Calculated properties

When the La4Ir2Rh(1 1 0) surface [C2/m] (12.2 Å thin film) is calculated with HSE12s (remark: doubtful: it includes the strain energy of another functional's geometry), the surface energy is 1.01 J/m2. When the BaSrGe2(0 1 0) surface [Pmc2_1] (18.8 Å thin film) is calculated with PBEsol+D3(BJ) (remark: doubtful: it includes the strain energy of another functional's geometry), the surface energy is 0.97 J/m2. We ran LDA on the Ti2MoGe2(1 0 1) surface [P4/mbm] (12.3 Å thin film) (remark: doubtful: it includes the strain energy of another functional's geometry) and found that its surface energy is 2.46 J/m2. When the GaAlP2(11-20) surface [R-3m] (7.7 Å thin film) is calculated with r2SCAN+rVV10, the surface energy is 1.13 J/m2. We ran r2SCAN+SOC on the BaPdTe(1 1 0) surface [I4_1md] (11.4 Å thin film) (remark: doubtful: it includes the strain energy of another functional's geometry) and found that its surface energy is 0.54 J/m2. When the (1 0 0) surface plane of UNCl (uranium nitride chloride) [P4/nmm] (15.3 Å thin film) is calculated with PBEsol+SOC, the surface energy is 1.02 J/m2. When the (100) surface of NaCa3Bi2H [Immm] (6.9 Å film) is calculated with PBEsol, the surface energy is 0.91 J/m2. We ran PET-OMAD-S+D3(BJ) (machine-learned potential) on the HgZn4Te5(1 0 0) surface [Imm2] (8.7 Å thin film) and found that its surface energy is 0.52 J/m2. We ran LDA on the (010) surface of TaV2N [C2/m] (8.7 Å film) (remark: doubtful: it includes the strain energy of another functional's geometry) and found that its surface energy is 2.87 J/m2. We ran HSE06 on the LaIrSbO(1 0 0) surface [P4/nmm] (12.6 Å thin film) (remark: doubtful: it includes the strain energy of another functional's geometry) and found that its surface energy is 1.01 J/m2. We ran HSE06 on the (10-11) surface of HfTi6Sn4 [R-3m] (4.8 Å film) (remark: doubtful: it includes the strain energy of another functional's geometry) and found that its surface energy is 1.57 J/m2. We ran HSE06 on the (10-10) surface of FeCo5 [P-3m1] (13.6 Å film) (remark: doubtful: it includes the strain energy of another functional's geometry) and found that its surface energy is 4.91 J/m2. We ran r2SCAN on the RbMgSb(1 0 0) surface [P4/nmm] (7.3 Å thin film) and found that its surface energy is 0.46 J/m2. We ran r2SCAN on the Rh5Zn4Si(1 1 0) surface [P4/mmm] (8.3 Å thin film) and found that its surface energy is 1.83 J/m2. When the (100) surface of Hg3Zn2Te5 [C2] (15.0 Å film) is calculated with vdW-DF3-opt2 (remark: doubtful: it includes the strain energy of another functional's geometry), the surface energy is 0.49 J/m2. When the Ti2MoFe(1 1 0) surface [P4/mmm] (8.5 Å thin film) is calculated with optPBE-vdW (remark: doubtful: it includes the strain energy of another functional's geometry), the surface energy is 2.42 J/m2. When the Cs2IrOCl5(0 0 1) surface [Cmcm] (17.3 Å thin film) is calculated with PBEsol, the surface energy is 0.08 J/m2. We ran HSE12s on the MgTi5N6(0 1 0) surface [C2/m] (8.9 Å thin film) (remark: doubtful: it includes the strain energy of another functional's geometry) and found that its surface energy is 3.49 J/m2. When the Cd4ZnSeTe4(1 0 0) surface [I-4m2] (6.7 Å thin film) is calculated with r2SCAN+SOC (remark: doubtful: it includes the strain energy of another functional's geometry), the surface energy is 0.31 J/m2. When the MgZr3N4(1 0 0) surface [I4/mmm] (4.5 Å thin film) is calculated with HSE06 (remark: doubtful: it includes the strain energy of another functional's geometry), the surface energy is 1.54 J/m2. We ran HISS on the (100) surface of Ba2ZnBi2 [Cmc21] (9.7 Å film) (remark: doubtful: it includes the strain energy of another functional's geometry) and found that its surface energy is 0.60 J/m2. We ran PET-OMat-S (machine-learned potential) on the (10-10) surface of Mg2RhAl3 [P63/mmc] (4.5 Å film) and found that its surface energy is 0.91 J/m2. When the Ca2Ag(10-10) surface [P-62m] (21.2 Å thin film) is calculated with r2SCAN+SOC (remark: doubtful: it includes the strain energy of another functional's geometry), the surface energy is 0.57 J/m2. We ran HSE06 on the InGaAl3Sb5(11-20) surface [R3m] (6.6 Å thin film) and found that its surface energy is 0.57 J/m2. We ran r2SCAN on the Ge3Se4(0 1 0) surface [C2/m] (5.6 Å thin film) and found that its surface energy is 0.37 J/m2. When the BaCaSi(0 1 0) surface [Pnma] (10.0 Å thin film) is calculated with r2SCAN, the surface energy is 0.69 J/m2. We ran r2SCAN on the Ca2Au2Cu(1 0 0) surface [Immm] (4.2 Å thin film) and found that its surface energy is 0.91 J/m2. We ran PBEsol+D3 on the (11-20) surface of Al2B2P3As [P3m1] (3.5 Å film) (remark: doubtful: it includes the strain energy of another functional's geometry) and found that its surface energy is 0.65 J/m2. We ran vdW-DF-C09 on the TiMn2Ga5(1 0 0) surface [I4/mmm] (9.5 Å thin film) (remark: doubtful: it includes the strain energy of another functional's geometry) and found that its surface energy is 1.75 J/m2. We ran LDA on the Mg2Zn3S2Te3(11-20) surface [R3m] (8.4 Å thin film) (remark: doubtful: it includes the strain energy of another functional's geometry) and found that its surface energy is 0.44 J/m2. We ran optPBE-vdW on the (001) surface of BaAsF [Cmcm] (4.3 Å film) (remark: doubtful: it includes the strain energy of another functional's geometry) and found that its surface energy is 0.59 J/m2. We ran PBEsol on the Hf5C4N(0 1 0) surface [Immm] (9.2 Å thin film) and found that its surface energy is 1.92 J/m2.